DFT-LDA predicts that a monolayer of Al$_2$SSe$_2$ adopting the α-In$_2$Se$_3$ structure, layer sequence Se–Al–Se–Al–S from top to bottom (the polar form is the one with its fourfold metal below, in a form with sixfold metals and the middle anion off-centre, on the polar form's lattice) (remark: not checked against measurements) has an energy relative to the polar form of -2.86 meV per 5-atom cell.